DFT results

Lu$_2$Ni$_2$Al (#71), (010)-oriented single crystal, current in the (010) plane at 90° to [100], completely diffuse boundary scattering at the surfaces / r²SCAN + a Boltzmann size-effect model (remark: not checked against measurements; its bulk resistivity comes from a calculation that missed its lab check) / resistivity at 295 K for a film thickness of 5 nm: 32.3 μΩ-cm / resistivity at 295 K for a film thickness of 10 nm: 26.9 μΩ-cm / resistivity at 295 K for a film thickness of 20 nm: 24.3 μΩ-cm